Compound & Symmetry & Method & net magnetization [μB per atom] \\
\hline
barium sulphate (BaSO$_{4}$) & I4$_{1}$/a & PBE & 0.0 \\
Mg$_{3}$Au & Pm$\bar{3}$m & PBEsol & 0.0 \\